formula  symmetry  case  method  remark  result
Fr2PdH6  Fm-3m  -  GGA-PBEsol  -  theoretical bandgap 3.35 eV
Ta4InC2P  P-6m2  neutral P-on-C antisite, 32-atom cell  r²SCAN  -  average displacement of first-nearest-neighbor atoms away from the defect site 0.150 Å; max. displacement of host atoms 0.190 Å
PbLiCsSe$_2$  C2/m, monoclinic  (100) face, slab thickness = 7.6 Å  DFT-LDA  -  theoretical lowest direct band-gap energy E$_{dir}$ 1.655 eV
IrCa$_4$  I4$_1$/amd, tetragonal  (001) face, slab thickness = 8.1 Å  vdW-DF  doubtful: it includes the strain energy of another functional's geometry  surface energy σ 0.72 J/m²